## Fe8Co2Ni5Pt [I-42m], middle pair
DFT-r2SCAN results
closest separation of the Pt atom pair: 3.307 Å